Calculated properties

- rhombohedral YOI (R$\bar{3}$m): r2SCAN+D3(BJ) electron effective mass 1.24 m_e
- monoclinic C$_{3}$H$_{8}$ClNO$_{4}$ (P2$_{1}$/c), at 2 GPa: r2SCAN+D3(BJ) computed smallest direct gap 7.164 eV
- tetragonal Cr$_{8}$Co (I4/mmm), (001) in-plane biaxial strain of +3%: r2SCAN meta-GGA (remark: doubtful) lattice constant a 8.721 Å, lattice constant c 2.785 Å, density 7.446 g/cm³, mean distance to the nearest neighbour 2.474 Å, shortest distance from Cr to its first shell of neighbours 2.473 Å, longest distance from Cr to its first shell of neighbours 2.502 Å
- tetragonal O (P4$_{1}$2$_{1}$2): rVV10 (remark: doubtful) volume 17.6 Å³/atom